First-principles data

Calculations on the band of the N-H stretch of hydrogen-bonded NH2 bonded to Hf and Si (the higher in wavenumber of 2 such; one mode per cell) at the reacting site after the step N-HfCl(NH2)2* + NH3 → N-Hf(NH2)3* + HCl (earlier: HfCl4 binds at N-H and loses Cl as HCl, then NH3 replaces the grafted group's Cl with NH2, releasing HCl (twice)) on β-Si$_3$N$_4$(0001) functionalized with NH$_2$ at 6.0/nm² and NH at 6.0/nm² (1.5 nm² surface cell) with rev-vdW-DF2 (remark: such values missed their lab check in r2SCAN+rVV10; the product may have lower forms) yield a harmonic normal-mode frequency of 3240 1/cm.
Calculations on an O atom (of a hydroxyl; neighbours In at 2.18 Å (which has 5 O), In at 2.21 Å (5 O); H at 0.970 Å; 0.97 Å from the defect) at interstitial H (charge -1; as a hydroxyl; nearest metals Ga at 2.3 Å, In at 2.5 Å, In at 2.5 Å, In at 2.8 Å and Ga at 3.1 Å) in amorphous oxide of In and Ga in the atomic ratio 1:2 with LAK ΔSCF on r2SCAN geometries (remark: a learned potential made the glass; metals trap two of the electrons, and in HSE06 such forms are almost never as stable as charge +1; includes a lasting rearrangement of the glass; without the cell's charged background, about 0.2 eV higher per unit of positive charge) yield an E$_B$(O 1s) − ⟨E$_B$(O 1s, defect-free film)⟩ of 0.48 eV.
With PBEsol, we obtain for a 5-atom Re cluster on Ir(111) (unreacted with the surface) (remark: the same calculation in r2SCAN+rVV10 missed its lab check) a ΔE(upright or heaped − flat-lying) of 0.52 eV.
Calculations on the point defect Re$_\text{i}$ in V$_2$N (P-31m) with optB86b-vdW on r2SCAN geometries (remark: not checked against measurements) yield a Re defect formation energy (reference: elemental bulk Re) of 5.89 eV.